## TaTiC₂ (space group Pmmn)
DFT (r2SCAN) results
Debye temperature derived from elastic moduli: 704.1 K

## Cu₂NiSiO₄ (space group P2/m)
hybrid DFT (HSE06) results
largest local magnetic moment (spin contribution): 1.710 μ_B

## VRuPtAu (space group Pmmm)
MACE-MPA-0 (machine-learned potential) results
E_f: -0.10 eV atom⁻¹

## TaNbMo₂ (space group Fm3̄m)
DFT-PBEsol results
E_f: -0.16 eV atom⁻¹

## Ni₃AgN (space group Pm3̄m), -1.5% isotropic strain within the (001) plane
DFT (LDA) results
magnetic moment: 0.00 μB per atom

## TiPt6Pd (space group P4/mmm), -2% biaxial strain in the (001) plane
EAM (force field) results
V/N: 15.1 Å3/atom

## InGa₄Sb₅ (space group R3m), under 4.5 GPa pressure
PET-OMAD-S (machine-learned potential) results
lowest q = 0 optical phonon frequency ν_opt (minus sign if imaginary): 21.12 cm^-1

## MgCdTe₂ (space group Pm)
TM results
computed E_gap: 1.58 eV

## MgZrF6 (space group Fm-3m)
DFT (r2SCAN) results
static dielectric constant κ: 5.4

## Mg₃IrNi₂In₃ (space group P6̄2m)
hybrid DFT (HSE06) results
computed E_gap: 0.00 eV

## InGa2Al3P6 (space group P3m1)
DFT (r2SCAN) results
remark: doubtful
effective mass of electrons: 0.21 m0

## Ga₂PSb (space group C2/m)
DFT-PBEsol results
lowest q = 0 optical phonon frequency ν_opt (minus sign if imaginary): 69.57 cm^-1

## SrMgZn2 (space group Amm2)
DFT-PBEsol results
isotropic Poisson ratio (VRH): 0.309
longitudinal wave speed cL in a polycrystal: 3.510 km s⁻¹
S-wave velocity of the polycrystalline material: 1.845 km s⁻¹
Debye temperature derived from elastic moduli: 212.6 K

## SrRh2B2N (space group I4/mmm)
hybrid DFT (HSE06) results
lowest q = 0 optical phonon frequency ν_opt (minus sign if imaginary): 125.8 cm^-1

## TaV₃Sn₄ (space group Amm2)
PET-OMat-S (machine-learned potential) results
G_VRH: 43.14 GPa
VRH Young's modulus: 111.8 GPa
highest Gamma-point phonon wavenumber of the calculated cell: 246.2 cm^-1
energy relative to the composition-weighted average of VSn and TaSn in their I4/mmm forms: 18.46 meV atom⁻¹
isotropic Poisson ratio (VRH): 0.295
longitudinal wave speed cL in a polycrystal: 4.256 km s⁻¹

## SrAg5 (space group P6/mmm), -3% biaxial strain in the (11-20) plane
DFT (r2SCAN) results
perpendicular strain ε⊥ along the (112̄0) normal: 3.877 %

## WMoAl₂ (space group Pm)
DFT (r2SCAN) results
resistivity ρ at 300 K: 19.8 μΩ cm

## SnZn₄Se₅ (space group Imm2)
r²SCAN+SOC results
remark: doubtful: it includes the strain energy of another functional's geometry
E_f: -0.66 eV atom⁻¹

## TiZrZn₂ (space group Fm3̄m), in the HfZrZn₂ lattice
DFT (r2SCAN) results
remark: doubtful
λe-ph: 0.096
electron mean free path λ (300 K): 14.41 nm

## D03 Fe₃Ge, +3% (110) biaxial strain, out-of-plane dimension fixed
MACE-MPA-0 (machine-learned potential) results
lowest q = 0 optical phonon frequency ν_opt (minus sign if imaginary): 163.0 cm^-1

## Cs₂AgCl (space group R3m)
DFT-PBEsol results
effective mass of electrons: 0.40 m0

## InGaYP₃ (space group P6₃mc)
HSE12 results
computed lowest direct band-gap energy E_dir: 1.583 eV

## Be₂ZnHgSe₄ (space group I4̄)
WC results
computed lowest direct band-gap energy E_dir: 1.581 eV

## TiW₂N₃ (space group Cm)
rSCAN results
DOS within ~0.2 eV of EF: 0.314 states/eV per atom